First-principles data

## Fr2RbBiH5F [I4mm, #107]
hybrid DFT (HSE06) results
highest zone-center phonon frequency of the computed cell: 1421 cm^-1

## intermetallic HfTiZnIn [P4mm, #99]
PBEsol+DMFT results
long-time d-shell moment in the paramagnet (maximum over sites): 0.516 Bohr magnetons
maximum instantaneous local moment of a d shell: 1.753 Bohr magnetons
ratio of the quasiparticle effective mass to the band mass: 1.322

## AgAsO3 [C2/m, #12]
DFT (r2SCAN) results
unit-cell parameter a: 5.005 Å
b: 8.451 Å
c-axis length: 6.237 Å
ρ_calc: 6.282 g/cm^3
nearest-neighbor distance averaged over all atoms: 1.936 Å
lattice angle β of the conventional cell: 112.3 deg

## Sc2GeSb [R-3m, #166], fixed Sc2SnSb cell
MACE-MPA-0 (machine-learned potential) results
remark: without LO-TO splitting
top zone-centre optical mode: 181 cm^-1

## potassium hafnium nitride KHf2N3 [P-3m1, #164]
PET-OMat-S (machine-learned potential) results
formation energy per atom: -1.47 eV/atom

## cesium manganese selenide CsMnSe2 [I-4m2, #119]
vdW-DF-cx results
remark: doubtful: it includes the strain energy of another functional's geometry
formation energy per atom: -0.65 eV/atom

## intermetallic AgLaPt [P4/nmm, #129]
MACE-MPA-0 (machine-learned potential) results
lowest zone-center optical phonon frequency (negative if imaginary): 60.28 cm^-1

## intermetallic YHf2 [R-3m, #166]
HISS+SOC results
computed band gap: 0.00 eV